| Compound | Case | Method | Remark | +2/+1 trap level above the In0.5Ga0.5As valence band edge [eV] |
|---|---|---|---|---|
| V_O near the interface of Al2O3 with cation-terminated In0.5Ga0.5As(001) | 0.8 Å into the amorphous Al2O3 from interface 2, the lower cation-terminated (001) face of In0.5Ga0.5As against Al2O3, at a site bonded to 1 Al + 1 Ga + 1 In | r²SCAN | one site in one model; a metastable level in HSE06; includes a wider rearrangement of the stack; a lower structure may be missing; the same calculation in HSE06 missed its lab check | 0.04 |